crystal, space group, system, expt., theory, remark, result
FeB-type TiSi, Pnma, "(100) surface, 6.5 Å film", -, PET-OMat-S (machine-learned potential), -, surface formation energy 2.3 J/m^2
C40 tantalum disilicide, #181, -, formation enthalpy -0.403 eV/atom (298 K), DFT-PBEsol, -, enthalpy of formation -0.6 eV per atom
triclinic indium(II) selenide, #2, -, -, rVV10, -, average volume per atom 28 A^3/atom
rhombohedral lead tin telluride Pb₄SnTe₅, #166, "(112̄0)-oriented surface, 4.5 Å thick film", -, DFT-HSE06, -, CBM depth below vacuum 3.5 eV
TaNbC2, C2/m, -, -, DFT-PBEsol, without LO-TO splitting, top zone-centre optical mode 682 cm-1
rhombohedral Co₄SiGe₃, #146, "gallium substituting for silicon, substituted fraction x = 1/4", -, rev-vdW-DF2, -, substitution energy E_sub 0.2 eV
monoclinic RuCo₆ intermetallic, #12, "(0 0 1)-oriented surface, 16.4 Å thick film", -, DFT-PBEsol, -, workfunction 4.3 eV
perovskite KNiF3, Pm-3m, "Tl substituting for K, 1 in 6", -, DFT-PBEsol, -, net μ_spin per cell 0.001 Bohr magnetons; maximum local spin moment 1.508 Bohr magnetons
tetragonal Cd₂SeTe, #115, "iodine substituting for selenium, substituted fraction x = 1/8", -, DFT-PBE, -, lattice parameter a 4.589 Å; unit-cell edge length c 6.431 Å; mean distance between the dopant and its 4 nearest neighbours 3.122 Å; relative change in volume per atom 2.840 %
orthorhombic Zn₂BeS₂Te, #44, -, -, DFT-PBE, -, enthalpy of formation -0.7 eV per atom
rhombohedral B₂CTe, #160, -, -, DFT (LDA), -, density of states within about 0.2 eV of the Fermi energy 0.202 states/eV per atom; mean carrier speed at the Fermi energy 8.323 10⁵ m/s
NiAs-type chromium(II) telluride, -, "(101̄0)-oriented surface, 10.7 Å thick film", -, CHGNet 0.3.0 (machine-learned potential), -, surface formation energy 0.2 J/m^2
gallium mononitride, -, "(110)-cut slab, ca. 11 Å thick", -, DFT-PBEsol, -, lattice parameter a 3.179 Å; b-axis lattice constant 4.496 Å; average nearest-neighbour interatomic distance 1.913 Å; thickness d from the bottommost to the topmost atom 9.628 Å
SnGe2C, R3m, -, -, DFT-PBE, -, density of states within about 0.4 eV of the Fermi energy 0.076 states/eV per atom
LiC, Immm, "Mg substituting for Li, under -1.5% of biaxial strain in the (100) plane, 6.25% Mg", -, DFT-PBE, -, lattice parameter a 3.634 Å; b-axis lattice constant 4.757 Å; unit-cell edge length c 5.286 Å; mean distance between the dopant and its 2 nearest neighbours 2.171 Å; relative change in volume per atom -0.937 %
trigonal Ga₃PAsSb, #156, "(112̄0)-oriented surface, 8.1 Å thick film", -, DFT-r2SCAN, doubtful: it includes the strain energy of another functional's geometry, surface formation energy 0.6 J/m^2
tetragonal stannic sulfide, #122, "(1 1 0)-oriented surface, 5.7 Å thick film", SnS2 (P-3m1): electron affinity 4.2 eV, RPBE+D3, -, CBM depth below vacuum 3.9 eV
trigonal In₄PAsSb₂, #156, "-0.75% biaxial strain in the (0001) plane, indexed on the ordered cell", -, HSE03, -, calculated E_LUMO − E_HOMO 0.000 eV
orthorhombic niobium molybdenum tungsten selenide NbMo₂WSe₈, #25, -, -, rSCAN, doubtful: it includes the strain energy of another functional's geometry, enthalpy of formation -0.8 eV per atom
2H-molybdenum(IV) selenide, -, "bismuth substituting for molybdenum, substituted fraction x = 1/8", -, PBE+D3(BJ), -, calculated E_LUMO − E_HOMO 0.000 eV
trigonal indium gallium phosphide In₂GaP₃, #156, -, -, PBE+D3, -, calculated maximum bandgap in the neighbourhood of the Fermi energy 0.448 eV; calculated E_LUMO − E_HOMO 0.448 eV
monoclinic lead titanium tin oxide Pb₃Ti₂SnO₉, #6, "neutral lead vacancy (site 2 of 3), relative to the pure elements, supercell of 30 atoms", -, DFT-PBEsol, -, formation enthalpy 4.0 eV
monoclinic yttrium scandium nitride YSc₅N₆, #10, "aluminum substituting for scandium (site 1 of 3), substituted fraction x = 1/10", -, PET-MAD-S 1.6 (machine-learned potential), -, substitution energy E_sub 2.3 eV
tetragonal W₄Mo₃ intermetallic, #139, "(0 0 1)-oriented surface, 11.0 Å thick film", -, DFT (LDA), doubtful, density of states within about 0.2 eV of the Fermi energy 0.866 states/eV per atom
low cristobalite (silicon(IV) oxide), -, "(0 0 1)-oriented surface, 5.3 Å thick film", SiO2 (phase not stated): mean surface energy 0.307 J/m² (silica), DFT-PBE, -, surface formation energy 1.9 J/m^2
B33 NiHf, #63, "(0 0 1)-oriented surface, 6.1 Å thick film", -, DFT-PBE, -, workfunction 3.9 eV
tetragonal WGeSi, #107, "(1 1 0)-oriented surface, 4.6 Å thick film", -, DFT-PBEsol, -, surface formation energy 2.2 J/m^2
GaAlAsSb, P3m1, "O substituting for As (next to 4 Al), 12.5% O", -, DFT-PBE, doubtful, net μ_spin per cell 0.335 Bohr magnetons; maximum local spin moment 0.017 Bohr magnetons
cubic SrBaNaO₆Cl, #216, -, -, DFT-PBEsol, doubtful, directionally averaged hole effective mass (harmonic mean) 1.671 m_e
tetragonal NbNiAl₂ intermetallic, #119, "(1 0 0)-oriented surface, 5.7 Å thick film", -, PET-OMat-S (machine-learned potential), -, surface formation energy 1.8 J/m^2
CoNi3Si8, Pmmm, "neutral Ni vacancy (site 2 of 2), 24-atom cell, from the pure elements", -, MACE-MPA-0 (machine-learned potential), -, formation enthalpy 2.1 eV
rhombohedral gallium monosulfide, #160, "two-dimensional structure, 4 monolayers", "bulk GaS (P63/mmc): smallest direct gap 2.8 eV (298 K, approximate one-photon absorption edge)", PBE+D3, -, calculated direct band gap 1.816 eV